Computed values

Crystal, Space group, System, Functional, Surface energy σ [J/m^2]
Ta3C2, R-3m, "(11-20) surface, 9.4 Å film", PET-OMat-S (machine-learned potential), 3.21